Task: estimate the r2SCAN-D4//ωB97X-D3(BJ) result for the initial complex formed between MoCl4 and CH3OH in the gas phase before protolytic cleavage to Mo(CH3O)Cl3 and HCl (triplet) (remark: not checked against measurements).
Answer: enthalpy at 298 K relative to the separated reactants -71.6 kJ/mol

Task: estimate the ωB97M-V//ωB97X-D3(BJ) result for the reactant complex of the gas-phase oxidative addition MoCp2 + SiH2Cl2 → MoH(SiHCl2)Cp2 (triplet) (remark: not checked against measurements).
Answer: enthalpy at 298 K relative to the separated reactants -14.9 kJ/mol

Task: estimate the ωB97M-V//ωB97X-D3(BJ) result for the TiI4·CH3CH(CH3)OH adduct preceding gas-phase protolysis to Ti(CH3CH(CH3)O)I3 and HI (singlet) (remark: not checked against measurements).
Answer: enthalpy at 298 K relative to the separated reactants -53.1 kJ/mol

Task: estimate the PW6B95-D3(BJ)//ωB97X-D3(BJ) result for the product complex of the gas-phase reaction Si(CH3)3(OCH3) + Si(OH)2(OSiH3)2 → Si(CH3)3(OSi(OH)(OSiH3)2) + CH3OH (singlet; second reactant: a molecular model of a geminal silanol; surface modeled: silica) (remark: not checked against measurements).
Answer: enthalpy at 298 K relative to the separated reactants -58.1 kJ/mol

Q: What does ωB97M-V//ωB97X-D3(BJ) give for the reactant complex of the gas-phase protolysis Ga(CH3)3 + HCOOH → Ga(HCOO)(CH3)2 + CH4 (singlet) (remark: not checked against measurements)?
A: The enthalpy at 298 K relative to the separated reactants is -49.9 kJ/mol.

Q: What does PBE0-D3(BJ)//ωB97X-D3(BJ) give for the reactant complex of the gas-phase ligand exchange MoO2Cl2 + SiH3N(CH3)2 → MoO2(N(CH3)2)Cl + SiH3Cl (singlet) (remark: not checked against measurements)?
A: The enthalpy at 298 K relative to the separated reactants is -57.9 kJ/mol.

Task: estimate the PBE0-D3(BJ)//ωB97X-D3(BJ) result for an intermediate of the gas-phase silylation Ir(acac)(cod) + SiH4 → Ir(SiH3)(cod) + Hacac (singlet, whose only reacting bonds are the old Ir-O and the new Ir-Si; Hacac: acetylacetone (enol), acac: acetylacetonate, cod: 1,5-cyclooctadiene) (remark: not checked against measurements).
Answer: enthalpy at 298 K relative to the separated reactants -31.9 kJ/mol

Q: What does r2SCAN-D4//ωB97X-D3(BJ) give for the product-side complex on the gas-phase ligand-exchange pathway from RuOF4 + AlCl3 to RuOClF3 + AlCl2F (singlet) (remark: not checked against measurements)?
A: The enthalpy at 298 K relative to the separated reactants is -169.3 kJ/mol.

Task: estimate the ωB97M-V//ωB97X-D3(BJ) result for the product-side complex on the gas-phase ligand-exchange pathway from RhCl3 + Al(C2H5)3 to Rh(C2H5)Cl2 + Al(C2H5)2Cl (singlet) (remark: not checked against measurements; a ground state's spin is unsure).
Answer: enthalpy at 298 K relative to the separated reactants -416.3 kJ/mol

Task: estimate the ωB97M-V//ωB97X-D3(BJ) result for an intermediate of the gas-phase silylation Ir(acac)(CO)2 + Si2H6 → Ir(SiH3)(CO)2 + SiH3OC(CH3)(CHC(CH3)(O)) (singlet, whose only reacting bonds are the old Ir-O and the new Ir-Si; acac: acetylacetonate) (remark: not checked against measurements).
Answer: enthalpy at 298 K relative to the separated reactants -80.2 kJ/mol

Task: estimate the PBE0-D3(BJ)//ωB97X-D3(BJ) result for the complex formed by HfCl4 and SiH3OSiOSiH3 before they react in the gas phase to yield Hf(SiCl(OSiH3)2)Cl3 (singlet; second reactant: a molecular model of a twofold Si, which is a silylene; surface modeled: silica) (remark: not checked against measurements).
Answer: enthalpy at 298 K relative to the separated reactants -69.9 kJ/mol

Task: estimate the ωB97M-V//ωB97X-D3(BJ) result for the reactant complex of the gas-phase reaction Hf(CH3)2Cp2 + HOSiH2OSiH2OH → Hf(OSiH2OSiH2OH)(CH3)Cp2 + CH4 (singlet; second reactant: a molecular model of a pair of neighbouring silanols; surface modeled: silica) (remark: not checked against measurements).
Answer: enthalpy at 298 K relative to the separated reactants -28.2 kJ/mol

Task: estimate the PW6B95-D3(BJ)//ωB97X-D3(BJ) result for the reactant complex of the gas-phase oxidative addition Ru(chd)(CO)2 + HCl → RuH(chd)Cl(CO)2 (singlet; chd: 1,3-cyclohexadiene) (remark: not checked against measurements).
Answer: enthalpy at 298 K relative to the separated reactants -33.6 kJ/mol

Q: What does ωB97M-V//ωB97X-D3(BJ) give for the product complex of the gas-phase reaction Hf(CH3)2Cp2 + SiH(OSiH3)3 → Hf(Si(OSiH3)3)(CH3)2Cp + CpH (singlet; second reactant: a molecular model of a hydride; surface modeled: silica) (remark: not checked against measurements)?
A: The enthalpy at 298 K relative to the separated reactants is 179.7 kJ/mol.

Q: What does PBE0-D3(BJ)//ωB97X-D3(BJ) give for the product complex of the gas-phase reaction Hf(CH3O)3Cp + Si(OH)(NH2)3 → Hf(OSi(NH2)3)(CH3O)2Cp + CH3OH (singlet; second reactant: a molecular model of a silanol on nitride; surface modeled: silicon nitride) (remark: not checked against measurements)?
A: The enthalpy at 298 K relative to the separated reactants is -74.8 kJ/mol.

Q: What does ωB97M-V//ωB97X-D3(BJ) give for the reactant complex of the gas-phase protolysis Rh(C2H4)2Cp + HCOOH → Rh(C2H4)2(HCOO) + CpH (singlet) (remark: not checked against measurements)?
A: The enthalpy at 298 K relative to the separated reactants is -36.9 kJ/mol.